Crystal & Symmetry & Case & Functional & Remark & Result \\
\hline
amidinate species AlH$_{2}$(Me-amd) adsorbed on a (0001)-oriented ruthenium surface & - & Me-amd: N,N'-dimethylacetamidinate & rev-vdW-DF2 & this method missed its lab check on binding energies; some starts fell apart, so it may be short-lived & Gibbs free energy change on adsorption (harmonic) at 200 °C and 10 Pa -2.27 eV; Gibbs free energy change on adsorption (harmonic) at 300 °C and 10 Pa -2.00 eV; Gibbs free energy change on adsorption (harmonic) at 400 °C and 10 Pa -1.73 eV \\
elementary step Mo(NH)Cl$_{3}$* → Mo(NH)Cl$_{2}$* + Cl* on β-Mo$_{2}$N(001) (Mo/N termination) & - & - & harmonic transition-state theory on r2SCAN+rVV10//rev-vdW-DF2 & the same calculation in rev-vdW-DF2 missed its lab check on barriers; the program warned about an electronic state & log10(k$_{f}$/s⁻¹) at 200 °C 8.2; log10(k$_{f}$/s⁻¹) at 300 °C 9.1; log10(k$_{f}$/s⁻¹) at 400 °C 9.7; log₁₀(k_−1/s⁻¹), reverse step, per site with θ = 1 for each reacting adsorbate, T = 300 °C 9.2 \\
cleavage of the SeCl–O bond in gas-phase SeOCl & - & - & r2SCAN-D4//ωB97X-D3(BJ) & not checked against measurements & BDE at 0 K 4.21 eV \\
dimerized Si$_{0.5}$Ge$_{0.5}$(100)-(2×1) with all dimer atoms singly capped by fluorine & - & etch step F2(g) → F (on a further Si) + F (on the site's own Si and its neighbour Ge), with the surface's Si-Ge parted (the first reaction of F2 near the Si-Si back bond of (*Ge)(*GeF)(*Si)SiF), at a site with one Si that starts bonded to F at 1.59, Si at 2.35, Ge at 2.39 and Ge at 2.47 Å, 1.22 nm² cell & RPBE//r2SCAN+rVV10 & not checked against measurements; one random arrangement of the alloy & binding energy of the reactant to the surface (negative if bound) 0.26 eV; energy change on forming the product from the separated reactants -5.89 eV \\
gas-phase cleavage of the Cr⁺–H bond in CrH⁺ to give Cr⁺ and H & - & - & ωB97M-V//ωB97X-D3(BJ) & not checked against measurements & dissociation energy at 0 K 1.50 eV \\
the reaction Al(CH3CH(CH2)CH3)2(Cp)* → Al(CH3CH(CH2)CH3)2* + (Cp)* on Al-terminated γ-TiAl(110) & - & - & harmonic transition-state theory on r2SCAN+rVV10//rev-vdW-DF2 & the same calculation in rev-vdW-DF2 missed its lab check on barriers; no saddle was found on the path; the slab's lower magnetic state isn't used & log₁₀(k_−1/s⁻¹), reverse step, per site with θ = 1 for each reacting adsorbate, T = 300 °C 5.3; log10 of the reaction probability per gas-surface collision at 300 °C 0.0 \\
amorphous InGaZnO_x (In/Ga/Zn molar ratio 1/2/1) & - & Ga atom (bonded to 4 O at 1.84 to 1.89 Å), defect-free, melt-quenched sample 2 & LAK on r2SCAN geometries & such values missed their lab check; a learned potential made the glass & ⁷¹Ga QCC (C_Q) 13.3 MHz \\
ZnO bulk phase & P63mc & etch reaction ZnO(s) + 2 HCl(g) + 2 pyridine(g) → ZnCl2(py)2(g) + H2O(g) (py = pyridine) & RPBE//r2SCAN+rVV10 & only r2SCAN+rVV10 has a lab check's verdict & overall reaction energy per removed atom -2.04 eV \\
Si(100)-(2×1), with one OH and one H on each dimer, and every OH on the same side of the row & - & surface Si atom (bonded to H and 2 Si, and to Sn of the adsorbate; 1.5 Å below the adsorbate-free surface's top heavy atom) beside reacted Sn(NMe2)4 (split into C6H19N3Sn (with H from the slab, on Si) and C2H6N (on Si)), coverage 0.85 per nm² & r2SCAN on r2SCAN+rVV10 geometries & other products may be lower & ground-state q$_{Bader}$(Si) 0.41 e; Bader charge on core-ionised Si, counting the hole's positive charge -0.53 e \\
nitrogen substituting for oxygen in amorphous indium gallium zinc oxide (In:Ga:Zn = 5:1:6) & - & O site with d(O–Zn) = 1.99, 2.12 Å and d(O–In) = 2.05, 2.31 Å in the defect-free cell, ε$_{F}$ at CBM, μ = ½E(N$_{2}$) and ½E(O$_{2}$) & r²SCAN & a learned potential made the glass; not checked against measurements, and a related check on crystals missed; one site in one model; the holes would rather be in the valence band & formation energy at charge +1 5.43 eV \\
Cu(110) substrate with a pseudomorphic Os coating & - & - & RPBE & the same calculation in r2SCAN+rVV10 missed its lab check on wetting & ΔE$_{f}$ (ML 3) per atom vs. unstrained bulk metal 0.80 eV \\
F on O's site in amorphous In2O3 & - & charge +1, as a fluoride ion, with F bonded to In at 2.13 Å, In at 2.21 Å, In at 2.36 Å, In at 2.57 Å & r²SCAN & a learned potential made the glass & highest harmonic vibrational frequency of the defect atoms (host fixed) 439 1/cm; q$_{Bader}$ of that F -0.81 e \\
splitting of Ti(C$_{6}$H$_{6}$)$_{2}$* into Ti(C$_{6}$H$_{6}$)* and C$_{6}$H$_{6}$* on the Al$_{3}$Ti(110) surface with aluminum as the outermost layer & - & - & rev-vdW-DF2 & this method puts whole depositions too far uphill & surface reaction energy ΔE, each adsorbate in its own cell -1.18 eV \\
SiGe (F-43m) with Bi on 1.56% of the Si sites (3.7×10²⁰ cm⁻³) & - & ordered alloy, periodic array of neutral dopants, at the undoped r2SCAN lattice, no spin-orbit coupling & r²SCAN & not checked against measurements & energy of the L valley above the CBM (undoped) 0.421 eV; change from undoped to doped in the band-edge-referenced energy of the L conduction valley -0.023 eV \\
Si–N bond-breaking reaction between HF and Si(NH$_{2}$)F$_{2}$-N(SiH$_{3}$)$_{2}$ (silicon nitride in the cluster approximation) under aqueous conditions & - & with 3 extra explicit water molecules and 1 M etchant, via an associative route & ωB97M-V/SMD//B3LYP-D4 & this method missed its lab check & Gibbs energy of the third reaction intermediate (adduct) minus the summed Gibbs energies of the individual reactants at 25 °C -62.1 kJ/mol; TS4 Gibbs energy ΔG referenced to the separate reactants at 25 °C (Si–N bond rupture) -43.7 kJ/mol; free energy of the product complex with respect to the isolated reactants at 25 °C -71.2 kJ/mol \\
gaseous BN & - & name: boron mononitride & ωB97X-D3(BJ) & - & zero-point energy 0.099 eV; harm. freq. 1600 1/cm \\